Computed values

silicon containing 10^18.9 boron atoms per cm³ and grown at 1100 °C was studied in VASP (PBEsol) (remark: in holes, at the solubility limit), where its base-10 logarithm of the doping limit per cm³ equals 20.08.
Within VASP (PBEsol with hybrid band edges), WS2–MoS2 alloy (20% MoS2) doped with Ta to 10^20.56 cm⁻³, grown at 1100 °C, anion share 0.6 and a hydrogen partial pressure of 10^−4 bar, with a post-growth anneal at 675 °C (remark: hydrogen from H2 or its compound with the anion, whichever gives it the lower chemical potential; in holes, at the solubility limit) is found to have a base-10 logarithm of the doping limit per cm³ of 20.58.
GaSe with Cd impurities at 10^17.4 cm⁻³, grown at 750 °C under conditions corresponding to 1 on a scale from anion-poor (0) to anion-rich (1) was studied in HSE06 defect energies in mass action (remark: in holes, at the solubility limit), where its base-10 logarithm of the doping limit per cm³ equals 15.64.
SnO, doped with 10^19.7 cm⁻³ Na, grown at 475 °C with anion share 1 was studied in VASP (PBEsol with hybrid band edges) (remark: in holes, at the solubility limit), where its base-10 logarithm of the doping limit per cm³ equals 18.50.
InP with Zn impurities at 10^17 cm⁻³, grown at 900 °C under conditions corresponding to 0 on a scale from anion-poor (0) to anion-rich (1) was studied in VASP (PBEsol with hybrid band edges) (remark: in holes, at the solubility limit), where its base-10 logarithm of the doping limit per cm³ equals 18.29.
Within our DFT code (r2SCAN), germanium containing 10^20.25 gallium atoms per cm³ and grown at 900 °C (remark: in holes, at the solubility limit) is found to have a base-10 logarithm of the doping limit per cm³ of 20.94.
Cu2O doped to 10^15 cm⁻³ with magnesium, grown at 950 °C in 10^−2 bar of hydrogen with the anion chemical potential a fraction 1 of the way from the anion-poor to the anion-rich limit, and subsequently annealed at 775 °C was studied in VASP (PBEsol) (remark: hydrogen from H2 or its compound with the anion, whichever gives it the lower chemical potential; in holes, at the solubility limit), where its base-10 logarithm of the doping limit per cm³ equals 20.69.
Within HSE06 defect energies with mass action, WSe2 with Nb impurities at 10^19 cm⁻³, grown at 1000 °C under conditions corresponding to 0.7 on a scale from anion-poor (0) to anion-rich (1) (remark: in holes, at the solubility limit) is found to have a base-10 logarithm of the doping limit per cm³ of 20.96.
Within our DFT code (r2SCAN), WS2 with Ta impurities at 10^19.4 cm⁻³, grown at 1100 °C under conditions corresponding to 0.6 on a scale from anion-poor (0) to anion-rich (1) (remark: in holes, at the solubility limit) is found to have a base-10 logarithm of the doping limit per cm³ of 20.82.
GaSb with Ge impurities at 10^18.5 cm⁻³, grown at 700 °C under conditions corresponding to 0 on a scale from anion-poor (0) to anion-rich (1) was studied in VASP (PBEsol) (remark: in holes, at the solubility limit), where its base-10 logarithm of the doping limit per cm³ equals 20.71.
SnSe with Li impurities at 10^18.68 cm⁻³, grown at 340 °C under conditions corresponding to 1 on a scale from anion-poor (0) to anion-rich (1) was studied in our DFT code (r2SCAN) (remark: in holes, at the solubility limit), where its base-10 logarithm of the doping limit per cm³ equals 19.73.
SnS with Na impurities at 10^19.55 cm⁻³, grown at 550 °C under conditions corresponding to 1 on a scale from anion-poor (0) to anion-rich (1) was studied in VASP (PBEsol) (remark: in holes, at the solubility limit), where its base-10 logarithm of the doping limit per cm³ equals 20.55.
35% CdTe-alloyed ZnTe:As (N_As = 10^17 cm⁻³, T_growth = 900 °C, anion share = 0) was studied in our DFT code (r2SCAN) (remark: in holes, at the solubility limit), where its base-10 logarithm of the doping limit per cm³ equals 20.10.
ZnTe with P impurities at 10^17 cm⁻³, grown at 900 °C under conditions corresponding to 0.4 on a scale from anion-poor (0) to anion-rich (1) was studied in our DFT code (r2SCAN) (remark: in holes, at the solubility limit), where its base-10 logarithm of the doping limit per cm³ equals 20.14.
GaSb–AlSb alloy (40% AlSb) doped with Be to 10^17.3 cm⁻³, grown at 400 °C, anion share 0.65 and a hydrogen partial pressure of 10^−3 bar, with a post-growth anneal at 350 °C was studied in HSE (33% exact exchange) defect energies in mass action (remark: in holes, at the solubility limit), where its base-10 logarithm of the doping limit per cm³ equals 18.88.
Within our DFT code (r2SCAN), CdTe with Na impurities at 10^16.65 cm⁻³, grown at 800 °C under conditions corresponding to 0.2 on a scale from anion-poor (0) to anion-rich (1) (remark: in holes, at the solubility limit) is found to have a base-10 logarithm of the doping limit per cm³ of 17.43.